sapphire (Al₂O₃), complex formed by F incorporated on the O sublattice and C incorporated on the Al sublattice, charge +3, spin 1/2, about C1 symmetry, nucleus: O with 3 Al at 1.88 to 2.00 Å, with the most spin
functional: r2SCAN on HSE06 geometries
remark: in a test radical the isotropic part was over 25% off the all-electron value
isotropic ¹⁷O hyperfine coupling a: -88.6 MHz
axial ¹⁷O hyperfine coupling b (A∥ = a + 2b): -105 MHz

rhombohedral Bi₂Se₃, interstitial Au, using elemental reference phases for the atomic chemical potentials
functional: HSE06
remark: a lower state may be missing; not checked against measurements
formation energy with Fermi level in mid gap: 0.74 eV
most stable charge with Fermi level in mid gap: 1 e
formation energy with Fermi level at valence band top (charge +3): 0.15 eV
formation energy with Fermi level at valence band top (charge +1): 0.32 eV

tetragonal (P42/nmc) Hf0.5Zr0.5O2 with Sc on 3.12% of the cation sites and F on 1.56% of the anion sites, stress-free, one quasi-random Zr16Hf15ScO63F cell
functional: r2SCAN+rVV10
mean Bader charge of Sc: 2.14 e
mean Bader charge of Hf: 2.74 e
mean Bader charge of Zr: 2.70 e
mean Bader charge of O: -1.36 e
mean Bader charge of F: -0.82 e

CaF₂ (#225), complex formed by a F monovacancy and Y incorporated on the Ca sublattice, charge 0, atom: F with 1 Y at 2.32 Å and 3 Ca at 2.40 to 2.41 Å, 2.3 Å from the defect
functional: r2SCAN ΔSCF
remark: such values missed their lab check, which had only other elements
core-level F 1s binding-energy shift (relative to the perfect crystal): 0.22 eV
initial-state part of the F 1s shift (relative to the perfect crystal): 0.39 eV
final-state (screening) part of the F 1s shift (relative to the perfect crystal): -0.17 eV